Within r2SCAN+rVV10, the reaction Ru(dmbd)(CO)3 → Ru(dmbd)(CO)2* + CO* (Ru(dmbd)(CO)3 = tricarbonyl(2,3-dimethylbutadiene)ruthenium) at a full inhibitor layer of trimethoxy(propyl)silane (bound by Si(nPr)(OMe)3 → SiC6H15O3* + ½ H2; 1.9 per nm²) on bare Ru(0001) surface (1.57 nm² surface unit cell) (remark: not checked against measurements; the inhibitors move aside, over an unknown barrier) is found to have a reaction energy from the separated reactants to the adsorbed products of -1.62 eV. gaseous SiO(OH)2 (name: dihydroxooxosilicon) was studied in PBE0-D3(BJ)//ωB97X-D3(BJ) (remark: not checked against measurements), where its ionisation energy (vertical) equals 10.90 eV, its adiabatic IE equals 10.27 eV, its adiabatic electron affinity equals 0.67 eV and its anion vertical detachment energy equals 1.90 eV. A C atom (in C2H5Zn; bonded to 2 H, C and Zn) of reacted ZnEt2 (split into C2H5Zn (on Ru) and C2H5 (on Ru)) on bare RuAl(110) (coverage 1.00 per nm²) was studied in r2SCAN on r2SCAN+rVV10 geometries (remark: other products may be lower), where its ground-state QTAIM charge of C equals -0.30 e, its Bader charge on C in the core-hole state, including the charge of the hole equals -1.11 e and its change in adsorbate Bader electron population from the ground state to the core-hole state (overestimates electron transfer) equals 0.70. Within PBEsol, Mg$_2$Ga$_5$ (space group No. 139) (geometry optimized at the r²SCAN level) is found to have a mean Fermi velocity v$_F$ of 9.22 ×10⁵ m/s. Within transition-state theory on HSE06-D3(BJ)//r2SCAN+rVV10, MoO2Cl2 adsorbed on a full inhibitor layer of (diethylamino)trimethylsilane (bound by SiMe3(NEt2) + H* → SiC3H9* + C4H11N; 2.8 per nm²) on amorphous SiO$_2$ surface with an OH density of 4.1 nm⁻² (1.45 nm² surface unit cell) (remark: not checked against measurements; one patch of a glass that a learned potential made; the slab has a lower form; with estimated vibrations) is found to have a decadic logarithm of the molecular desorption rate constant in s⁻¹ at 250 °C of 11.9 and a decadic logarithm of the molecular desorption rate constant in s⁻¹ at 400 °C of 12.9. The reaction SiH2Cl2(g) + H* → SiH2Cl* + HCl(g) (exchange with a surface group; the two bonds swap partners) at a surface Ge atom on Ge(001) surface with a 2×1 surface unit cell and H termination (surface cell area 2.56 nm²) was studied in transition-state theory on ωB97M-V//r2SCAN+rVV10 with a CCSD(T) cluster correction (remark: not checked against measurements), where its common logarithm of the barrier-crossing frequency per free site, in s⁻¹, from the gas at 1 Torr and 300 °C equals -12.1, its common logarithm of the barrier-crossing frequency per free site, in s⁻¹, from the gas at 1 Torr and 400 °C equals -10.0, its common logarithm of the barrier-crossing frequency per free site, in s⁻¹, from the gas at 1 Torr and 500 °C equals -8.3, its log10 k (s⁻¹) for barrier crossing from the adsorbed state, 300 °C equals -3.9, its log10 k (s⁻¹) for barrier crossing from the adsorbed state, 400 °C equals -1.4 and its log10 k (s⁻¹) for barrier crossing from the adsorbed state, 500 °C equals 0.5. A pair made of B at the Si position and C at the Si position in β-trisilicon tetranitride (space group No. 176) (charge +1, spin 1, about Cs symmetry, nucleus: Si with 4 N at 1.73 to 1.75 Å, 3.15 Å from the atom with the most spin, mean of 2 alike) was studied in PBEsol on HSE06 geometries, where its ∫(ρ↑ − ρ↓) dV over the atom's Voronoi cell equals 0.003 electrons. an isolated neutral B–Tc atom pair (lowest-energy state found, ratio of the interatomic potential to the unscreened nuclear repulsion) was studied in scalar-relativistic r2SCAN (remark: not checked against measurements; r2SCAN's free Tc atom has a configuration that isn't the lowest in CCSD(T)), where its screening function at r = 0.7 Å equals 0.0355, its screening function at r = 0.8 Å equals 0.0238, its screening function at r = 0.9 Å equals 0.0156, its screening function at r = 1 Å equals 0.00986, its screening function at r = 1.1 Å equals 0.00572 and its screening function at r = 1.2 Å equals 0.00283. Within ωB97M(2)//PBE0-D3(BJ), the gas-phase reaction Si3H8 → Si(SiH3)2 + H2 is found to have a ΔH_298K for the reaction of 229.4 kJ mol⁻¹. wurtzite Al$_{0.67}$Sc$_{0.33}$N containing 16.7 at.% boron relative to total cations ((0001) growth plane, +2% biaxial strain, disorder represented by a single quasi-random Al$_{24}$Sc$_{16}$B$_8$N$_{48}$ supercell) was studied in PBEsol (remark: not checked against measurements), where its stiffened longitudinal acoustic velocity along c equals 7.88 km/s. Within r2SCAN, an O atom (bonded to 3 In and 1 Zn at 1.95 to 2.25 Å) in a-InGaZnO$_4$ at a low density of 4.75 g/cm³ (melt-quench model no. 3, without defects) (remark: such values missed their lab check; a learned potential made the glass) is found to have a ¹⁷O quadrupole coupling C_Q (eQV_zz/h) of 2.76 MHz and an electric field gradient asymmetry parameter of 0.58. Within ωB97M(2)//PBE0-D3(BJ), the gas-phase reaction GeEt3 → GeEt2 + Et is found to have a reaction enthalpy for bond cleavage at 298 K of 195.3 kJ mol⁻¹. the gas-phase dissociative electron attachment e⁻ + iPrNH2 → CH3CHNH2 + CH3⁻ (parent molecule: isopropylamine) was studied in B2GP-PLYP-D3(BJ)//ωB97X-D3(BJ) (remark: not checked against measurements), where its thermodynamic energy threshold E$_{thr}$ at 0 K equals 3.42 eV. Within DD-PBE0 on r2SCAN geometries, interstitial Cu in amorphous La$_2$Si$_2$O$_7$ (charge state +1, E$_F$ at midgap, averaged over the lowest-energy site of each cell) (remark: not checked against measurements; a learned potential made the glass; the glass settled further in some cells) is found to have a solution energy referenced to the isolated Cu atom of -2.65 eV. Within r2SCAN, O at an interstitial site in cubic diamond (carbon) (lowest-energy configuration for each charge state) is found to have a defect relaxation volume for q = 0 of 10.0 Å3, a lowest (most negative or least positive) strain derivative of the formation energy among defect orientations, (001) biaxial tension, q = 0 of -504 meV/%, a largest (most positive or least negative) strain derivative of the formation energy among defect orientations, (001) biaxial tension, q = 0 of -502 meV/%, a lowest slope of formation energy vs. tensile strain among defect orientations, uniaxial stress along [110], charge 0 of -453 meV/% and a strain derivative of the defect formation energy for uniaxial stress along [110] (tensile strain positive), charge state 0, maximum over defect orientations of -44 meV/%. the nitrogen-on-oxygen substitutional defect in amorphous indium-gallium-zinc oxide (In:Ga:Zn molar ratio of 1:2:1) (O site, first coordination shell in the undefected structure: 3 Ga at 1.88, 1.93, 1.98 Å) was studied in r2SCAN (remark: a learned potential made the glass; not checked against measurements, and a related check on crystals missed; a single hole may be bound too weakly; one site in one model), where its (+/0) donor level below the conduction band equals 0.52 eV and its (+/0) donor level above the valence band equals 0.98 eV. S bound to the Al vacancy in TiAl (titanium monoaluminide) (space group No. 123) was studied in r2SCAN+rVV10 on rescaled r2SCAN geometries (remark: not checked against measurements; run without spin, though r2SCAN would give the crystal moments), where its log10 of the vacancy concentration per host atom required to trap 50% of the S at 100 °C equals -47.0, its log10 of the vacancy concentration per host atom required to trap 50% of the S at 400 °C equals -26.9 and its log10 of the vacancy concentration per host atom required to trap 50% of the S at 800 °C equals -17.5. A freestanding NW (wire axis ∥ [100], D = 1.09 nm) of NiSi (nickel monosilicide) (space group No. 62) (wire stoichiometry Ni$_{20}$Si$_{20}$, 40 atoms in the 1D unit cell, temperature 300 K, axial current flow) was studied in PBEsol on rescaled r2SCAN geometries (remark: not checked against measurements; partly reconstructed from the ideal cut), where its Sharvin conductance at a Fermi-level offset of -0.2 eV equals 3.57 G₀, its Sharvin conductance at a Fermi-level offset of -0.1 eV equals 3.82 G₀, its Sharvin conductance at a Fermi-level offset of +0.1 eV equals 3.77 G₀ and its Sharvin conductance at a Fermi-level offset of +0.2 eV equals 3.45 G₀. gaseous SnH(OH)2 (name: hydridodihydroxotin) was studied in r2SCAN-D4//ωB97X-D3(BJ) (remark: not checked against measurements), where its ionisation energy (vertical) equals 8.58 eV, its adiabatic IE equals 7.76 eV, its electron affinity at the fixed neutral geometry equals 1.53 eV, its adiabatic electron affinity equals 2.25 eV and its anion vertical detachment energy equals 2.98 eV. Within PBE0-D3(BJ)//ωB97X-D3(BJ), the gas-phase dissociative ionization e⁻ + NbF4(NHMe) → NbF3(NHMe) + F⁺ + 2 e⁻ (remark: not checked against measurements) is found to have a thermodynamic energy threshold E$_{thr}$ at 0 K of 22.67 eV. Within HSE06-D3(BJ)//r2SCAN+rVV10 with a CCSD(T) cluster correction, the etch step (*Si)(*SiH)2SiH + H2O(g) + H2O(g) → (*Si)(*SiH)SiH(OH) + *SiH2 + H2O(g) (H2O breaking the Si-Si chain bond, with a second H2O as the proton's relay) on H-Si(110) surface with each top Si atom singly terminated (1.25 nm² supercell) (remark: r2SCAN+rVV10 missed its lab check on barriers; a lower path may exist) is found to have an E$_{act}$ (adsorbed reactants → TS) of 2.25 eV, an E(TS) − E(separated reactants) of 1.80 eV and an E(TS) − E(adsorbed products) of 1.86 eV. Within rev-vdW-DF2, the reaction H2* + F* → HF* + H* on Al-terminated Al3Ti(110) (remark: the saddle has no imaginary mode on a rigid slab; DFT didn't follow the whole path) is found to have a d$_{TS}$(H–H) of the breaking bond of 1.37 Å, a hydrogen-fluorine distance in the activated complex (bond being formed) of 1.02 Å, a Q$_{ads}$^TS (Bader, net) of -0.88 e and a ΔZPE‡ (forward) of 0.06 eV. wurtzite AlN containing 16.7 at.% boron relative to total cations (zero external stress, random alloy modelled by one Al$_{40}$B$_8$N$_{48}$ SQS) was studied in LDA (remark: the same calculation in HSE06 missed its lab check), where its calculated bandgap (counting any defect levels) equals 4.5 eV. Within DLPNO-CCSD(T)/CBS//B3LYP-D4 plus ωB97M-V/SMD solvation, the cleavage of the Ge–Si bond by aqueous HF$_2$⁻ in the GeH$_2$(OH)-SiH$_3$ cluster model of SiGe (direct reaction in 1 M etchant without forming an adduct, 3 extra explicit solvent waters) (remark: this method missed its lab check; the change with temperature is unreliable; ωB97M-V's barriers for Ge and SiGe are far above those from measured etch rates) is found to have a common logarithm of the transition-state theory (TST) rate per bond per second in 1 molar etchant at 80 °C of -12.3. Within TASK on r2SCAN+rVV10 geometries, a shorted capacitor of wurtzite Al0.67Sc0.33N (0001) between Ru-ended RuAl(001) electrodes (8 cation planes thick, ordered alloy with zigzag chains of the rarer cation, CsCl-type RuAl strained to fit the film, abrupt single-domain model) (remark: the same calculation in HSE06 missed its lab check; the electrode is strained by up to 5.5%) is found to have an electron Schottky barrier height with polarization pointing away from the interface of 1.82 eV, an electron injection barrier at the electrode to which the polarization points of 1.15 eV, a hole injection barrier at the electrode from which the polarization points away of 1.98 eV and a Φ$_p$ (P pointing toward the interface) of 2.65 eV. antipolar orthorhombic (Pbca) ZrO$_2$ doped with 3.12 cat.% Ca, charge-compensated by oxygen vacancies on 1.56% of the O sites (on a (001) polar-phase template at +1% epitaxial strain, in its own energetically favored orientation, one Zr$_{31}$CaO$_{63}$ quasirandom configuration) was studied in r2SCAN (remark: not checked against measurements), where its ΔE vs. polar Pca21 film equals -11.6 meV per formula unit. Within r2SCAN, a Zr atom (bonded to 4 O at 1.93 to 2.14 Å and 2 Pt at 2.78 to 2.93 Å; 2.3 Å into the amorphous ZrO2 from the electrode's outer plane) in a stack of a-ZrO$_2$ between platinum (111) contacts (remark: one small model of the interface) is found to have a ground-state QTAIM charge of Zr of 2.51 e and a number of extra electrons on the core-ionised atom in bands within approximately 1 eV of the Fermi level of 0.14. Within r2SCAN+rVV10, HfCp(NMe2)3 adsorbed on bare Cu2O(111) (coverage 0.81 per nm², intact) (remark: not checked against measurements; partly dissociated, with a bond stretched by over 18%; distant slab atoms move, so it may depend on the cell's size; the surface is metastable, as it has a lower form) is found to have a ΔE$_{ads}$ (negative means binding) of -3.34 eV. A self-supporting film (orientation (010), thickness 0.62 nm) of TiSi$_2$ (titanium disilicide) (space group No. 70) (a < b < c, 9 atomic layers thick, both surfaces Si-terminated and cut 0.72 Å above the next Ti layer, ordered Cl adlayer of 4.9 atoms/nm² on the top surface) was studied in r2SCAN (remark: this method missed its lab check on elements' work functions), where its mean work function φ (upper and lower surfaces) equals 4.88 eV. P21/c ZrO$_2$ co-doped with 6.25% Sc on the cation sublattice and 3.12% F on the anion sublattice (zero external stress, random alloy modelled by one Zr$_{30}$Sc$_2$O$_{62}$F$_2$ SQS) was studied in r2SCAN+rVV10, where its average dynamical charge of Sc, Born (transverse) equals 3.97 e, its average dynamical charge of Zr, Born (transverse) equals 5.27 e, its average dynamical charge of O, Born (transverse) equals -2.63 e and its average dynamical charge of F, Born (transverse) equals -1.52 e. Within PBE0-D3(BJ) on r2SCAN+rVV10 geometries, the reaction Al-O + H2 → Al-H + H-O of one molecule with one Al-O bond in a-Al$_2$O$_3$ (at a typical 1.78 Å bond making Al–O–Al angles of 129° and 136°, target Al bonded to 5 O, leaving O to 3 Al) (remark: barely checked against measurements; a learned potential made the glass; other bonds change too; probably about 0.2 eV too low, to judge by coupled cluster on molecules; the search is unsure in glasses with a metal; the attacked bond doesn't fully break; a higher saddle may lie on the way) is found to have a reaction barrier measured from the free molecule and the empty glass of 2.77 eV and an activation energy relative to the molecule's lowest-energy state next to the bond of 2.55 eV. A C atom (bonded to H, C and S, and to Al of the surface; one of 2 alike) of intact adsorbed thiophene on clean (110)-oriented NiAl surface (surface concentration Γ = 1.08 nm⁻²) was studied in r2SCAN ΔSCF on r2SCAN+rVV10 geometries (remark: not checked against measurements), where its core-level C 1s binding-energy shift (relative to C bonded to H, C and S in gaseous thiophene, after adding the adsorbate-free surface's work function) equals -2.04 eV, its initial-state part of the C 1s shift (relative to C bonded to H, C and S in gaseous thiophene, after adding the adsorbate-free surface's work function) equals 0.72 eV and its final-state (screening) part of the C 1s shift (relative to C bonded to H, C and S in gaseous thiophene, after adding the adsorbate-free surface's work function) equals -2.76 eV.